{"compound": "trigonal Zn₃Au₃Rb₂", "space_group": "P3m1", "method": "r²SCAN+rVV10", "highest plasma frequency of any direction [eV]": 5.76, "difference between the highest and the lowest plasma frequency [eV]": 4.07}